We ran r2SCAN+rVV10 with HSE06 band edges on cubic BAs(110) on top of orthorhombic BaTiO3(010) and found that its barrier height for holes going from BAs to BaTiO3 is 3.15 eV and its barrier height for electrons going from BaTiO3 to BAs is 1.38 eV.

We ran r2SCAN+rVV10 with HSE06 band edges on tetragonal Ba2ZnN2(001) on top of hexagonal SrAs(10-10) and found that its barrier height for holes going from Ba2ZnN2 to SrAs is 0.39 eV and its barrier height for electrons going from SrAs to Ba2ZnN2 is 1.00 eV.

When cubic InP(110) on top of cubic InAs(110), lattice match 2 is calculated with r2SCAN+rVV10 with dielectric-dependent hybrid r2SCAN band edges (remark: this method missed its lab check), the barrier height for holes going from InP to InAs is -0.49 eV and the barrier height for electrons going from InAs to InP is 0.76 eV. Experiment gives the interface of InP with InAs a conduction band offset of 0.5 eV (InP's edge is the higher).

We ran r2SCAN+rVV10 with HSE06 band edges on Pa-3 PtP2(110) on F-43m GaN(110) and found that its barrier height for holes going from PtP2 to GaN is 1.37 eV and its barrier height for electrons going from GaN to PtP2 is 0.13 eV.

We ran r2SCAN+rVV10 with HSE06 band edges on orthorhombic Sb2Se3(100) on top of cubic CdS(110) and found that its barrier height for holes going from Sb2Se3 to CdS is 0.59 eV and its barrier height for electrons going from CdS to Sb2Se3 is -0.17 eV. In the lab, the interface of CdS with Sb2Se3 shows a conduction band offset of 0.01 eV (Sb2Se3's edge is the higher, film, from valence band offset and separately derived band gaps, HAXPES Kraut method).

We ran r2SCAN+rVV10 with HSE06 band edges on tetragonal MgH2(100) on top of fluorite CaF2(110) and found that its barrier height for holes going from MgH2 to CaF2 is 4.07 eV and its barrier height for electrons going from CaF2 to MgH2 is -0.54 eV.

We ran r2SCAN+rVV10 with HSE06 band edges on cubic InSb(110) on top of tetragonal AlInP2(112) [zincblende (110)] and found that its barrier height for holes going from InSb to AlInP2 is 0.98 eV and its barrier height for electrons going from AlInP2 to InSb is -1.12 eV.

When C2/c LaNbO4(110) on P4/nmm Ba2OTe(001) is calculated with r2SCAN+rVV10 with HSE06 band edges, the barrier height for holes going from LaNbO4 to Ba2OTe is -2.23 eV and the barrier height for electrons going from Ba2OTe to LaNbO4 is 0.62 eV.

We ran r2SCAN+rVV10 with HSE06 band edges on F-43m BAs(111)B on P63/mmc ScAl3C3(0001) and found that its barrier height for holes going from BAs to ScAl3C3 is 0.70 eV and its barrier height for electrons going from ScAl3C3 to BAs is 1.73 eV.

When trigonal CaMg2N2(0001) on top of orthorhombic MoO3(100) is calculated with r2SCAN+rVV10 with HSE06 band edges, the barrier height for holes going from CaMg2N2 to MoO3 is 2.61 eV and the barrier height for electrons going from MoO3 to CaMg2N2 is 2.72 eV.

When tetragonal CuAlSe2(110) on top of tetragonal Ga2AsP(100) [zincblende (110)] is calculated with r2SCAN+rVV10 with dielectric-dependent hybrid r2SCAN band edges (remark: not checked against measurements), the barrier height for holes going from CuAlSe2 to Ga2AsP is -0.46 eV and the barrier height for electrons going from Ga2AsP to CuAlSe2 is 0.26 eV.

When I-42d CuAlSe2(101) on P21/m TiS3(001) is calculated with r2SCAN+rVV10 with HSE06 band edges, the barrier height for holes going from CuAlSe2 to TiS3 is 0.13 eV and the barrier height for electrons going from TiS3 to CuAlSe2 is 1.35 eV.